Computed values

Within r2SCAN on r2SCAN+rVV10 geometries, a surface Al atom (bonded to 4 O, and to N of the adsorbate; 1.7 Å below the adsorbate-free surface's top heavy atom) beside intact adsorbed SiMe2(NMe2)2 on amorphous Al2O3 with 7.2 OH per nm² (coverage 0.90 per nm²) (remark: one small patch, and a learned potential made the glass; the surface is metastable, as it has a lower form) is found to have a Bader charge of Al (ground state) of 2.51 e and a Bader charge of Al (with the core hole, counting its charge) of 2.88 e.